Calculated properties

Within ωB97X-D3(BJ), gaseous Ti(vinyl)(NMe2)3⁻ (doublet, anion of: tris(dimethylamido)(vinyl)titanium) is found to have a θ$_{max}$(N–Ti–N) of 111 degrees.